{"compound": "BiSb3Te6", "system": "sheet", "method": "HSE06 hybrid DFT", "calculated widest gap in the density of states around EF [eV]": 1.080, "calculated occupied-unoccupied gap [eV]": 1.080}
{"compound": "Al5B2P7", "space_group": "Cm", "method": "r2SCAN meta-GGA", "calculated widest gap in the density of states around EF [eV]": 1.219, "calculated occupied-unoccupied gap [eV]": 1.219}
{"compound": "HfSi4C5", "space_group": "I-4", "system": "neutral Si-on-C antisite (SiC) (next to 1 Hf and 3 Si), 40-atom cell", "method": "B3LYP", "calculated widest gap in the density of states around EF [eV]": 2.379, "calculated occupied-unoccupied gap [eV]": 2.379}
{"compound": "K2Sb2HfS6", "space_group": "P-3", "method": "HSE06 hybrid DFT", "calculated widest gap in the density of states around EF [eV]": 2.693, "calculated occupied-unoccupied gap [eV]": 2.693}